Formula; Space group; System; Functional; Remark; Result; expt.
In2C3N6; C2/m; -; evGW0@PBEsol; -; computed E_gap 2.8 eV; -
ZnN6; C2; -; GGA-PBEsol; doubtful: two programs disagree under PBEsol; formation energy 0.3 eV atom⁻¹; ZnN6 (phase not stated): formation enthalpy = 52 kcal/mol (298.15 K)
Ti4As5; I4/m; -; LDA (VWN); -; density of electronic states g(E) within roughly 0.2 eV on either side of the Fermi level 0.456 states/eV per atom; -
La2YMoO6; P1; -; GGA-PBEsol; not the ground state; magnetic moment 0.3 μ_B/atom; -
HfZr4; Immm; +1% biaxial strain in the (010) plane; GGA-PBEsol; -; "density of electronic states g(E) within roughly 0.2 eV on either side of the Fermi level 0.912 states/eV per atom; strain energy per atom 2.769 meV/atom; avg. in-plane stress (+ = tension) 1.942 GPa"; -
Mn4Pd4BiSb3; P-43m; -; GGA-PBEsol; -; "density 8.662 g/cc; average nearest-neighbor distance ⟨dNN⟩ 2.650 Å; a 6.161 Å; mean bond length between the Pd site and its 8 nearest neighbours 2.668 Å"; -
2H-VTe2; P63/mmc; -; rVV10; -; magnetic moment 0.3 μ_B/atom; -
ZrPdSn; F-43m; -1% biaxial strain in the (111) plane; GGA-PBEsol; -; computed min. direct gap 0.964 eV; -